Simulation summary

Ti2Si3C5 (Imm2), Ge substituting for C (next to 4 Si), 1 in 25 | HISS | calculated largest Eg near the Fermi energy: 1.055 eV | calculated energy of the lowest unoccupied state relative to the highest occupied state: 1.055 eV